formula, symmetry, case, method, strain energy per atom [meV/atom], σ_shear [GPa]
tetragonal Hf₂SnGeO₈, I-4m2, +1.5% shear deformation between [110] and [001], PBEsol, 0.556, 0.983